{"formula": "amorphous InGaZnO4 of low density (5.24 g/cm³)", "case": "O atom (neighbours Ga at 1.83 Å (which has 4 O), Ga at 1.85 Å (4 O), Zn at 1.94 Å (4 O)), defect-free, quenched sample 6", "xc": "r2SCAN ΔSCF", "remark": "not checked against measurements; a learned potential made the glass", "core-level O 1s binding-energy shift (relative to its element's mean in the defect-free film) [eV]": 0.21}